Simulation summary

At the r2SCAN+rVV10 level, the reaction Hf(OtBu)4 → C16H35HfO4* + H* (by C-H scission; Hf(OtBu)4 = tetrakis(tert-butoxo)hafnium) on bare (001) face of TiSi2 in the C54 structure (Strukturbericht notation) (1.57 nm² cell) (remark: not checked against measurements; the slab has a lower form) shows a reaction energy from the separated reactants to the adsorbed products of -2.85 eV.